Calculated properties

La<sub>3</sub>NiRu in Pmmn was studied in DFT-r2SCAN, where its bare plasma frequency ω<sub>pl</sub> equals 2.69 eV, its rms Fermi velocity ⟨v_F²⟩^(1/2) equals 2.90 ×10⁵ m/s, its λ × ρ<sub>0</sub> equals 21.7 ×10⁻¹⁶ Ω m², its minimum plasma energy ħω_p equals 2.10 eV, its largest principal plasma frequency equals 3.13 eV and its electrical resistivity times electron mean free path (ρ·λ) for transport along the best axis equals 15.9 ×10⁻¹⁶ Ω m².
CaZrBi in I4/mmm was studied in r²SCAN+rVV10, where its bare plasma frequency ω<sub>pl</sub> equals 3.16 eV, its rms Fermi velocity ⟨v_F²⟩^(1/2) equals 3.74 ×10⁵ m/s, its λ × ρ<sub>0</sub> equals 21.5 ×10⁻¹⁶ Ω m², its minimum plasma energy ħω_p equals 1.62 eV, its largest principal plasma frequency equals 3.70 eV and its electrical resistivity times electron mean free path (ρ·λ) for transport along the best axis equals 15.9 ×10⁻¹⁶ Ω m².
La<sub>6</sub>RhSn<sub>2</sub> in P-62m was studied in DFT-r2SCAN, where its bare plasma frequency ω<sub>pl</sub> equals 1.29 eV, its rms Fermi velocity ⟨v_F²⟩^(1/2) equals 1.44 ×10⁵ m/s, its λ × ρ<sub>0</sub> equals 48.0 ×10⁻¹⁶ Ω m², its minimum plasma energy ħω_p equals 1.19 eV, its largest principal plasma frequency equals 1.46 eV and its electrical resistivity times electron mean free path (ρ·λ) for transport along the best axis equals 37.2 ×10⁻¹⁶ Ω m².
Ga<sub>2</sub>Mg<sub>3</sub>Y in Immm was studied in DFT-r2SCAN, where its bare plasma frequency ω<sub>pl</sub> equals 2.48 eV, its rms Fermi velocity ⟨v_F²⟩^(1/2) equals 3.68 ×10⁵ m/s, its λ × ρ<sub>0</sub> equals 34.4 ×10⁻¹⁶ Ω m², its minimum plasma energy ħω_p equals 2.38 eV, its largest principal plasma frequency equals 2.55 eV and its electrical resistivity times electron mean free path (ρ·λ) for transport along the best axis equals 32.3 ×10⁻¹⁶ Ω m².
Within DFT-r2SCAN, Ni5CuGa6 in Cmmm is found to have a bare plasma frequency ω<sub>pl</sub> of 6.47 eV, an rms Fermi velocity ⟨v_F²⟩^(1/2) of 7.50 ×10⁵ m/s, a λ × ρ<sub>0</sub> of 9.09 ×10⁻¹⁶ Ω m², a minimum plasma energy ħω_p of 6.11 eV, a largest principal plasma frequency of 6.93 eV and an electrical resistivity times electron mean free path (ρ·λ) for transport along the best axis of 8.25 ×10⁻¹⁶ Ω m².
Al<sub>4</sub>HfZn in Cmmm was studied in DFT-r2SCAN, where its bare plasma frequency ω<sub>pl</sub> equals 4.92 eV, its rms Fermi velocity ⟨v_F²⟩^(1/2) equals 6.66 ×10⁵ m/s, its λ × ρ<sub>0</sub> equals 14.7 ×10⁻¹⁶ Ω m², its minimum plasma energy ħω_p equals 4.06 eV, its largest principal plasma frequency equals 5.84 eV and its electrical resistivity times electron mean free path (ρ·λ) for transport along the best axis equals 11.5 ×10⁻¹⁶ Ω m².
Within DFT-r2SCAN, Al<sub>2</sub>Sc<sub>8</sub>Sn in C2/m is found to have a bare plasma frequency ω<sub>pl</sub> of 1.51 eV, an rms Fermi velocity ⟨v_F²⟩^(1/2) of 1.88 ×10⁵ m/s, a λ × ρ<sub>0</sub> of 43.2 ×10⁻¹⁶ Ω m², a minimum plasma energy ħω_p of 1.34 eV, a largest principal plasma frequency of 1.62 eV and an electrical resistivity times electron mean free path (ρ·λ) for transport along the best axis of 37.9 ×10⁻¹⁶ Ω m².
Rb3PaPu2Se6 in C2/m was studied in r²SCAN+rVV10, where its bare plasma frequency ω<sub>pl</sub> equals 0.41 eV, its rms Fermi velocity ⟨v_F²⟩^(1/2) equals 0.45 ×10⁵ m/s, its λ × ρ<sub>0</sub> equals 149 ×10⁻¹⁶ Ω m², its minimum plasma energy ħω_p equals 0.12 eV, its largest principal plasma frequency equals 0.57 eV and its electrical resistivity times electron mean free path (ρ·λ) for transport along the best axis equals 84.8 ×10⁻¹⁶ Ω m².
AuSiY in Pmmm was studied in DFT-r2SCAN, where its bare plasma frequency ω<sub>pl</sub> equals 4.32 eV, its rms Fermi velocity ⟨v_F²⟩^(1/2) equals 6.29 ×10⁵ m/s, its λ × ρ<sub>0</sub> equals 17.6 ×10⁻¹⁶ Ω m², its minimum plasma energy ħω_p equals 3.60 eV, its largest principal plasma frequency equals 5.33 eV and its electrical resistivity times electron mean free path (ρ·λ) for transport along the best axis equals 10.5 ×10⁻¹⁶ Ω m².
Within r²SCAN+rVV10, CuLa<sub>4</sub>Te<sub>3</sub> in P2/c is found to have a bare plasma frequency ω<sub>pl</sub> of 1.59 eV, an rms Fermi velocity ⟨v_F²⟩^(1/2) of 2.17 ×10⁵ m/s, a λ × ρ<sub>0</sub> of 45.4 ×10⁻¹⁶ Ω m², a minimum plasma energy ħω_p of 1.27 eV, a largest principal plasma frequency of 1.91 eV and an electrical resistivity times electron mean free path (ρ·λ) for transport along the best axis of 33.7 ×10⁻¹⁶ Ω m².
Within DFT-r2SCAN, CuNi<sub>5</sub>Ti<sub>4</sub> in P4/mmm is found to have a bare plasma frequency ω<sub>pl</sub> of 4.02 eV, an rms Fermi velocity ⟨v_F²⟩^(1/2) of 3.26 ×10⁵ m/s, a λ × ρ<sub>0</sub> of 10.2 ×10⁻¹⁶ Ω m², a minimum plasma energy ħω_p of 2.43 eV, a largest principal plasma frequency of 4.61 eV and an electrical resistivity times electron mean free path (ρ·λ) for transport along the best axis of 7.69 ×10⁻¹⁶ Ω m².
Sb<sub>8</sub>Sr<sub>4</sub>Zn<sub>3</sub> in I-42m was studied in r²SCAN+rVV10, where its bare plasma frequency ω<sub>pl</sub> equals 4.21 eV, its rms Fermi velocity ⟨v_F²⟩^(1/2) equals 6.21 ×10⁵ m/s, its λ × ρ<sub>0</sub> equals 22.3 ×10⁻¹⁶ Ω m², its minimum plasma energy ħω_p equals 0.90 eV, its largest principal plasma frequency equals 5.12 eV and its electrical resistivity times electron mean free path (ρ·λ) for transport along the best axis equals 15.5 ×10⁻¹⁶ Ω m².